| Crystal | Symmetry | System | Functional | Remark | ²⁷Al isotropic hyperfine coupling constant [MHz] | b(²⁷Al) = (A∥ − A_iso)/2 [MHz] |
|---|---|---|---|---|---|---|
| alpha-Al2O3 | R-3c | C on O's site next to La on Al's site, charge -1, spin 1/2, about C1 symmetry, nucleus: Al with 5 O at 1.84 to 2.07 Å and 1 C at 1.91 Å, 1.91 Å from the atom with the most spin | r2SCAN on HSE06 geometries | the isotropic part lacks core polarization | -43.3 | 2.33 |
| wurtzite AlN | - | Cr at the Al position, charge -1, spin 2, about C3v symmetry, nucleus: Al with 4 N at 1.83 to 1.91 Å, 3.12 Å from the atom with the most spin, mean of 6 alike | HSE06 hybrid DFT | the isotropic part lacks core polarization | 4.05 | 0.56 |